With PET-MAD-S 1.6 (machine-learned potential), we obtain for Fr2ZnCdSbAs (space group Cm) a ΔH_f of -0.5 eV per atom.
With r2SCAN+D3(BJ), we obtain for monoclinic ordered HfS₀.₂Se₁.₈ (space group Cm) a ΔH_f of -1.6 eV per atom.
With DFT (PBEsol), we obtain for a Ga-on-In substitution in cubic Zr₆AgIn (space group Pm-3) (1-in-4 replacement) a density of states within about 0.4 eV of the Fermi energy of 0.947 states/eV per atom.
Calculations on Zr4Rh4InGa3 (space group Imm2) with LAK yield a density of states within about 0.4 eV of the Fermi energy of 0.617 states/eV per atom.
Calculations on tetragonal InGa₂P₃ (space group P-4m2) with r2SCAN+D4 yield a theoretical max. energy gap near E_F of 1.619 eV and a theoretical electronic gap between occupied and empty levels of 1.619 eV.
With HSE03, we obtain for a C-on-N substitution (site 2 of 2) in monoclinic Sc₅ZrN₆ (space group C2/m) (1-in-18 replacement) a density of states within about 0.4 eV of the Fermi energy of 0.088 states/eV per atom.
With r2SCAN meta-GGA, we obtain for a neutral Ti vacancy in monoclinic Mg₂HfTiN₄ (space group P2/m) (32-atom simulation cell, with respect to the elemental phases) a formation energy of 11.0 eV.
Calculations on an As-on-Ge substitution in hexagonal HfPdGe (space group P6₃mc) (1-in-12 replacement) with PBEsol+DMFT yield a largest persistent d-electron local moment in the paramagnet of 0.036 μ_B and a max. instantaneous d moment of 0.812 μ_B.